Calculated properties

Tb₄Fe₃B₆ (space group C2/m), (110) face, outermost layer half a plane of Tb, subsurface Tb, 2 B and Fe
functional: DFT (r2SCAN)
work function φ: 2.66 eV